HSE06 predicts that Ca_Cu (site 2 of 2) in kesterite Cu2ZnGeTe4 (site fraction 1/8) (remark: doubtful: it includes the strain energy of another functional's geometry) has a substitution energy E_sub of -1.2 eV.
HSE06 predicts that Vac_V× (site 4 of 5) in V5O12 (space group P1) (34-atom simulation cell) (remark: doubtful: the cell, or its vacuum, may be too small for this result) has a mean outward displacement of first-shell atoms from the defect site of 0.344 Å and a max. displacement of host atoms of 0.968 Å.
PBEsol gives V_Sn× (6-fold site) in Pt3Sn4 (space group R-3m) (28-atom simulation cell) a N(E) within ~0.4 eV of E_F of 0.364 states/eV per atom.
r2SCAN predicts that the (3 1 1) Pd3In surface (space group Pm-3m) (3.6 Å thick) has an average nearest-neighbor distance ⟨d_NN⟩ of 2.705 Å, a vertical distance between the film's topmost and bottommost nuclei of 2.345 Å and a shortest interatomic distance of 2.669 Å.
r²SCAN+SOC gives H_i× in Mg3HfNi4 (space group P4/mmm) (32-atom simulation cell) a N(E) within ~0.4 eV of E_F of 0.551 states/eV per atom.
HISS predicts that the (1 1 0) CuBO2 surface (space group I-42d) (15.2 Å thick) has a calculated band gap of 4.0 eV.
HSE06 gives Ca_Nb in Nb2AlC MAX phase (6.25% Ca doping) a N(E) within ~0.4 eV of E_F of 0.282 states/eV per atom.
HSE03 predicts that LiY (space group Cmmm) has a N(E) within ~0.4 eV of E_F of 1.020 states/eV per atom.
PBEsol gives K2TiF5 (space group Immm) (remark: without LO-TO splitting) an ω_max(Γ) of 507 cm^-1.
HISS gives the (1 0 1) LaPd4Sn2 surface (space group I4/mcm) (14.6 Å thick) a vacuum work function of 4.1 eV.
r2SCAN gives V_Pd× in Mg10LaPd2 (space group P-1) (26-atom simulation cell) a N(E) within ~0.4 eV of E_F of 0.526 states/eV per atom.
r2SCAN gives W_Sn in pyrite-type tin dioxide (space group Pa-3) (site fraction 1/8) (remark: doubtful: the moment doesn't fit the electron count, so bands are partly filled on this k-mesh) a total magnetic moment per cell of 1.531 μB and a largest local spin magnetic moment μ_spin of 1.162 μB.
PET-OMAD-S (machine-learned potential) gives Re substituting for Si in β-MoSi2 (space group P6222) (1 in 18) a substitution energy E_sub of 2.5 eV.
HSE06 gives YHo2Cs3Se6 (space group C2/m) (remark: not the ground state) a calculated band gap of 2.6 eV.
r2SCAN gives CrIr2 (space group P-62m) a calculated band gap of 0.0 eV.
PBEsol predicts that the (1 0 0) alpha-uranium disilicide surface (5.8 Å thick) has a N(E) within ~0.2 eV of E_F of 2.408 states/eV per atom.
TM predicts that the (10-10) Mg3PtPd2Ga3 surface (space group P-62m) (12.0 Å thick) has a vacuum work function of 4.0 eV.
HSE06 gives O_i× in ZnIn2TiO6 (space group R3) (40-atom simulation cell) a max. displacement of host atoms of 0.577 Å.
LDA gives P_N in Zr4AlN2 (space group Cmcm) (25% P doping) a N(E) within ~0.4 eV of E_F of 0.442 states/eV per atom.
HSE06 predicts that Al_Sc× (next to 8 Sc and 4 Sn) in Sc6AlSn (space group P4/mmm) (32-atom supercell, elemental reference states) (remark: doubtful: it includes the strain energy of another functional's geometry) has a formation energy of -0.5 eV.
r2SCAN predicts that the (0 1 0) BaCaZn surface (space group C2/m) (8.8 Å thick) has a vacuum work function of 2.5 eV.
HSE06 predicts that Ge_Sn in Ag2HgSnSTe3 (space group Cm) (site fraction 1/4) has a substitution energy E_sub of 0.4 eV.
PBEsol predicts that TiMo2SiC4 (space group P3m1) has a C33 of 235.4 GPa, a C44 of 66.42 GPa, a VRH Poisson's ratio of 0.378, a polycrystalline P-wave velocity of 7.253 km/s, a polycrystalline shear wave velocity of 3.216 km/s and a Θ_D (elastic) of 470.7 K.
PBEsol gives WCo5 (space group P-62m) a net magnetic moment μ of 0.6 μB/atom.